crystal; case; functional; remark; result
Pb at the Σ9 (221)[1-10] symmetric tilt grain boundary in fcc Cu; one solute atom per 0.77 nm²; DFT (r2SCAN); only its sign was checked against measurements; "Rice-Wang change in the work of separation per solute atom (negative if embrittling) (solute left where the cleavage finds it) -1.79 eV; change in the work of separation per area (solute left where the cleavage finds it) -0.37 J/m²"
H solute atom in the Σ9 (114)/[11̄0] symmetric tilt GB of face-centred cubic Rh; 1 solute atom per 1.23 nm²; DFT (PBEsol); "only its sign in r2SCAN was checked against measurements; the fracture surfaces are metastable"; Rice-Wang change in the work of separation per solute atom (negative if embrittling) (solute left where the cleavage finds it) -0.64 eV
As substituting for Si at the (011) twin boundary in C54 TiSi2; one solute atom per 1.13 nm², with a the shortest axis and c the longest; DFT (PBEsol); not checked against measurements; Rice-Wang change in the work of separation per solute atom (negative if embrittling) (solute left where the cleavage finds it) -0.75 eV
S at the Cu(111)/Ta-terminated rock-salt TaN(111) coincidence interface; solute coverage 1 atom per 0.72 nm², 13:9 coincidence cell, 13.9° rotation, TaN strained -2.3% and -2.3%; DFT (r2SCAN); "this method missed its lab check; an idealized interface, with no sites tried inside the TaN; the partner has distorted; the conductor would break within itself first"; "Rice-Wang change in the work of separation per solute atom (negative if embrittling) (solute on the TaN fracture surface) -3.62 eV; change in the work of separation per area (solute on the TaN fracture surface) -0.81 J/m²"
O at the coincidence interface of Mo(110) with O-terminated α-quartz SiO2(0001); one solute atom per 1.19 nm², matched at 17:6 surface cells, rotated by 4.7°, SiO2 strained by -0.9% and -4.3%; RPBE; "the same calculation in r2SCAN missed its lab check; an idealized interface, with no sites tried inside the SiO2; the partner has distorted; the conductor would break within itself first; the fracture surfaces are metastable; the bare oxygen-rich face may have a lower form"; Rice-Wang change in the work of separation per solute atom (negative if embrittling) (solute on the Mo fracture surface) -1.40 eV
Cl substituting for Ni at the coincidence interface of Pnma NiSi(010) with Ta-terminated WC-type TaN(0001); one solute atom per 1.42 nm², matched at 5:19 surface cells, rotated by 7.4°, TaN strained by 3.5% and -3%; DFT (r2SCAN); "this method missed its lab check; an idealized interface, with no sites tried inside the TaN; the host has moments that may be an artifact; the conductor would break within itself first"; "Rice-Wang change in the work of separation per solute atom (negative if embrittling) (solute on the TaN fracture surface) -4.54 eV; change in the work of separation per area (solute on the TaN fracture surface) -0.51 J/m²"
P substituting for Si at the coincidence interface of Si-terminated CoSi2(111) with two sheets of graphene; one solute atom in 1.10 nm², cells matched 3:7 at the surfaces, in-plane twist 10.9°, graphene strains 0.1% and 0.1%; r²SCAN+rVV10; "the same calculation in r2SCAN missed its lab check; an idealized interface, with no sites tried inside the graphene"; "Rice-Wang change in the work of separation per solute atom (negative if embrittling) (solute on the CoSi2 fracture surface) 0.02 eV; change in the work of separation per area (solute on the CoSi2 fracture surface) 0.00 J/m²"
Mo at the coincidence-site interface formed by Ru(0001) and low (α) quartz SiO₂(0001) with O termination; solute coverage 1 atom per 0.82 nm², 13:4 coincidence cell, 13.9° rotation, SiO₂ strained -0.9% and -0.9%; RPBE; "the same calculation in r2SCAN missed its lab check; an idealized interface, with no sites tried inside the SiO2; the fracture surfaces are metastable; the bare oxygen-rich face may have a lower form"; Rice-Wang change in the work of separation per solute atom (negative if embrittling) (solute on the Ru fracture surface) 0.70 eV
interfacial Mn in the Ir(111)/Si₃N₄(0001) coincidence interface (beta polymorph of Si₃N₄); solute coverage 1 atom per 1.60 nm², 25:3 coincidence cell, 30° rotation, Si₃N₄ strained 3.2% and 3.2%; DFT (PBEsol); "the same calculation in r2SCAN missed its lab check; an idealized interface, with no sites tried inside the Si3N4"; Rice-Wang change in the work of separation per solute atom (negative if embrittling) (solute on the Ir fracture surface) -0.03 eV
Mn substituting for Al at the Σ3 (112)[1-10] symmetric tilt grain boundary in CsCl-type NiAl; one solute atom per 0.80 nm²; DFT (PBEsol); not checked against measurements; Rice-Wang change in the work of separation per solute atom (negative if embrittling) (solute at its most stable site on either fracture surface) 0.31 eV
Ti substituting for Ni at the (101) twin boundary in MnP-type NiSi; one solute atom per 1.01 nm²; RPBE; "not checked against measurements; the fracture surfaces are metastable"; Rice-Wang change in the work of separation per solute atom (negative if embrittling) (solute at its most stable site on either fracture surface) -0.97 eV
atomic silver at the coherent boundary between (111)-oriented Cu and two-layer h-BN; solute coverage 1 atom per 0.66 nm², 1:1 coincidence cell, 0° rotation, BN strained 0.7% and 0.7%; r²SCAN+rVV10; "the same calculation in r2SCAN missed its lab check; an idealized interface, with no sites tried inside the BN; includes a transfer of charge that parted faces wouldn't have"; "Rice-Wang change in the work of separation per solute atom (negative if embrittling) (solute on the BN fracture surface) 2.80 eV; change in the work of separation per area (solute on the BN fracture surface) 0.68 J/m²"
Cl substitution for Cu at the (112)[11̄0] symmetric tilt GB in CuAl₂ (θ phase); 1 solute atom per 0.83 nm²; DFT (r2SCAN); "not checked against measurements; the fracture surfaces are metastable"; "Rice-Wang change in the work of separation per solute atom (negative if embrittling) (solute at its most stable site on either fracture surface) -3.17 eV; change in the work of separation per area (solute at its most stable site on either fracture surface) -0.61 J/m²; free-surface segregation energy from a substitutional site in bulk CuAl2 (negative if bound) (solute at its most stable site on either fracture surface) -4.65 eV"
Si solute at the Σ13 (431)/[1̄11] symmetrical tilt grain boundary of bcc Mo; 1 solute atom per 1.01 nm²; DFT (r2SCAN); only its sign was checked against measurements; "Rice-Wang change in the work of separation per solute atom (negative if embrittling) (solute at its most stable site on either fracture surface) -0.77 eV; change in the work of separation per area (solute at its most stable site on either fracture surface) -0.12 J/m²"
H interstitial at the Σ5 (210)[001] symmetric tilt grain boundary in CsCl-type RuAl; 1 solute atom per 1.19 nm²; DFT (PBEsol); not checked against measurements; Rice-Wang change in the work of separation per solute atom (negative if embrittling) (solute left where the cleavage finds it) -0.59 eV
S occupying Al sites at the coincidence-lattice interface of RuAl(110) against Ta-terminated TaN(0001) (WC structure); solute coverage 1 atom per 1.51 nm², 6:10 coincidence cell, 24.7° rotation, TaN strained 1.6% and -0.5%; DFT (r2SCAN); "this method missed its lab check; an idealized interface, with no sites tried inside the TaN; the host has moments that may be an artifact; may not be fully relaxed; the conductor would break within itself first"; "Rice-Wang change in the work of separation per solute atom (negative if embrittling) (solute on the RuAl fracture surface) -0.34 eV; change in the work of separation per area (solute on the RuAl fracture surface) -0.04 J/m²"
Zn at the (101̄2)[12̄10] symmetric tilt grain boundary of hcp Ru; 1 solute atom per 0.69 nm²; RPBE; only its sign in r2SCAN was checked against measurements; Rice-Wang change in the work of separation per solute atom (negative if embrittling) (solute at its most stable site on either fracture surface) -1.22 eV
S segregant at the N-terminated Rh(111)/TiN(111) coincidence interface; solute coverage 1 atom per 1.00 nm², 16:13 coincidence cell, 13.9° rotation, TiN strained -0.4% and -0.4%; DFT (PBEsol); "the same calculation in r2SCAN missed its lab check; an idealized interface, with no sites tried inside the TiN"; Rice-Wang change in the work of separation per solute atom (negative if embrittling) (solute on the Rh fracture surface) -2.51 eV
interstitial C at the Si-terminated CoSi₂(111)/Ti(0001) coincidence interface; 0.86 nm² of interface per solute atom, supercell with 7:12 surface cells, rotation angle 10.9°, in-plane strains in Ti of -2.2% and -2.2%; DFT (r2SCAN); "this method missed its lab check; an idealized interface, with no sites tried inside the Ti; the partner has distorted; the fracture surfaces are metastable; the host has moments that may be an artifact; the interface was relaxed in a higher electronic state; the conductor would break within itself first"; "Rice-Wang change in the work of separation per solute atom (negative if embrittling) (solute on the Ti fracture surface) 0.52 eV; change in the work of separation per area (solute on the Ti fracture surface) 0.10 J/m²"
interstitial C at the coincidence interface of Al3Sc(111) with N-terminated TiN(111); one solute atom per 0.87 nm², matched at 1:4 surface cells, rotated by 0°, TiN strained by -3.4% and -3.4%; DFT (PBEsol); "the same calculation in r2SCAN missed its lab check; an idealized interface, with no sites tried inside the TiN; the conductor would break within itself first"; Rice-Wang change in the work of separation per solute atom (negative if embrittling) (solute on the Al3Sc fracture surface) -0.76 eV
S substituting for Si at the coincidence interface of Si-terminated CoSi2(111) with bcc Ta(110); 1.22 nm² of interface per solute atom, supercell with 5:8 surface cells, rotation angle 24.7°, in-plane strains in Ta of 0.5% and -1.5%; RPBE; "the same calculation in r2SCAN missed its lab check; an idealized interface, with no sites tried inside the Ta; the conductor would break within itself first"; Rice-Wang change in the work of separation per solute atom (negative if embrittling) (solute on the Ta fracture surface) -2.32 eV
Ru(0001)/β-Si₃N₄(0001) CSL heterointerface containing Ag; solute coverage 1 atom per 1.58 nm², 25:3 coincidence cell, 30° rotation, Si₃N₄ strained 2.6% and 2.6%; DFT (PBEsol); "the same calculation in r2SCAN missed its lab check; an idealized interface, with no sites tried inside the Si3N4"; Rice-Wang change in the work of separation per solute atom (negative if embrittling) (solute on the Ru fracture surface) -0.32 eV
interstitial C at the metastable form of the coincidence interface of Al-terminated θ-CuAl2(001) with N-terminated WC-type TaN(0001); solute coverage 1 atom per 1.08 nm², 3:15 coincidence cell, 15° rotation, TaN strained 0.1% and -3.7%; DFT (PBEsol); "the same calculation in r2SCAN missed its lab check; an idealized interface, with no sites tried inside the TaN; the clean interface may be only metastable; a lower structure may exist; the fracture surfaces are metastable; a lower, rearranged form isn't counted; the conductor would break within itself first"; Rice-Wang change in the work of separation per solute atom (negative if embrittling) (solute on the TaN fracture surface) -0.09 eV
S substituting for Al at the coincidence interface of Al3Sc(111) with Ru(0001); one solute atom per 0.87 nm², matched at 3:13 surface cells, rotated by 16.1°, Ru strained by 2.7% and 2.7%; DFT (r2SCAN); "this method missed its lab check; an idealized interface, with no sites tried inside the Ru; the two sides sheared, so it depends on the coverage; the conductor would break within itself first"; "Rice-Wang change in the work of separation per solute atom (negative if embrittling) (solute on the Ru fracture surface) -1.41 eV; change in the work of separation per area (solute on the Ru fracture surface) -0.26 J/m²"
P substituting for Al at the Σ5 (310)[001] symmetric tilt grain boundary in RhAl with the CsCl structure; 1 solute atom per 0.84 nm²; DFT (r2SCAN); not checked against measurements; "Rice-Wang change in the work of separation per solute atom (negative if embrittling) (solute left where the cleavage finds it) -0.68 eV; change in the work of separation per area (solute left where the cleavage finds it) -0.13 J/m²; free-surface segregation energy from a substitutional site in bulk RhAl (negative if bound) (solute left where the cleavage finds it) -2.34 eV"
Cu substituting for Sc at the coincidence interface of Al3Sc(111) with O-terminated α-quartz SiO2(0001); one solute atom per 0.87 nm², matched at 3:4 surface cells, rotated by 30°, SiO2 strained by 1.7% and 1.7%; RPBE; "the same calculation in r2SCAN missed its lab check; an idealized interface, with no sites tried inside the SiO2; the partner has distorted; a lower structure may exist; the conductor would break within itself first; the fracture surfaces are metastable; the bare oxygen-rich face may have a lower form"; Rice-Wang change in the work of separation per solute atom (negative if embrittling) (solute on the Al3Sc fracture surface) -0.83 eV
Al substituting for Si at the Σ9 (221)[1-10] symmetric tilt grain boundary in fluorite CoSi2; 1 solute atom per 1.27 nm²; DFT (PBEsol); not checked against measurements; Rice-Wang change in the work of separation per solute atom (negative if embrittling) (solute left where the cleavage finds it) 0.28 eV
interstitial H at the Si-terminated NiSi₂(111)–Ta-terminated WC-type TaN(0001) coincidence boundary; solute coverage 1 atom per 0.88 nm², 7:12 coincidence cell, 10.9° rotation, TaN strained -1% and -1%; DFT (r2SCAN); "this method missed its lab check; an idealized interface, with no sites tried inside the TaN; the host has moments that may be an artifact; the conductor would break within itself first"; "Rice-Wang change in the work of separation per solute atom (negative if embrittling) (solute on the TaN fracture surface) -1.22 eV; change in the work of separation per area (solute on the TaN fracture surface) -0.22 J/m²"
Si at the coincidence interface of Rh(111) with Si-terminated 3C-SiC(111); solute coverage 1 atom per 0.75 nm², 4:3 coincidence cell, 30° rotation, SiC strained 0.7% and 0.7%; DFT (r2SCAN); "this method missed its lab check; an idealized interface, with no sites tried inside the SiC; the conductor would break within itself first"; "Rice-Wang change in the work of separation per solute atom (negative if embrittling) (solute on the Rh fracture surface) -0.49 eV; change in the work of separation per area (solute on the Rh fracture surface) -0.10 J/m²"
O at the coincidence interface of Al(111) with Ti-terminated TiN(111); one solute atom per 0.90 nm², matched at 13:12 surface cells, rotated by 16.1°, TiN strained by -1.7% and -1.7%; RPBE; "the same calculation in r2SCAN missed its lab check; an idealized interface, with no sites tried inside the TiN; the fracture surfaces are metastable; the conductor would break within itself first"; Rice-Wang change in the work of separation per solute atom (negative if embrittling) (solute on the TiN fracture surface) -1.68 eV
sigma-5 (310)[001] symmetric tilt grain boundary in fcc Ir with F impurity; 1 solute atom per 0.94 nm²; DFT (PBEsol); "only its sign in r2SCAN was checked against measurements; a lower, rearranged form isn't counted"; Rice-Wang change in the work of separation per solute atom (negative if embrittling) (solute at its most stable site on either fracture surface) -3.65 eV
interstitial H at the coincidence interface of B20 CoSi(001) with bcc Ta(110); one solute atom per 1.15 nm², matched at 6:15 surface cells, rotated by 1°, Ta strained by 2.7% and -3.2%; RPBE; "the same calculation in r2SCAN missed its lab check; an idealized interface, with no sites tried inside the Ta; the interface was relaxed in a higher electronic state; the host has moments that may be an artifact; the conductor would break within itself first"; Rice-Wang change in the work of separation per solute atom (negative if embrittling) (solute on the Ta fracture surface) -0.58 eV